DFT results

amorphous InGaZnO4, Zn atom (bonded to 3 O; 3.16 Å from the defect) at an O vacancy holding one H (charge -1; as H on metal; the missing O was bonded to 3 In and 1 Zn; nearest metals Zn at 1.5 Å, Zn at 1.7 Å, Zn at 1.8 Å, Zn at 2.4 Å and Zn at 3.2 Å) by DFT (r2SCAN) (remark: such values missed their lab check; a learned potential made the glass; metals trap two of the electrons, and in HSE06 such forms are almost never as stable as charge +1; includes a lasting rearrangement of the glass) => ⁶⁷Zn quadrupolar coupling constant C_Q 50.6 MHz, asymmetry parameter of the nuclear quadrupole interaction 0.10